## InGa3As2Sb2 (R3m), +3% biaxial strain in the (11-20) plane
PET-OMat-S (machine-learned potential) results
wavenumber of the lowest-lying optical phonon at the Brillouin zone centre (negative if imaginary): 23.35 1/cm

## Rb2AgRhH6 (P-3m1), -4.5% biaxial strain in the (0001) plane
HSE06 results
calculated direct band gap: 3.435 eV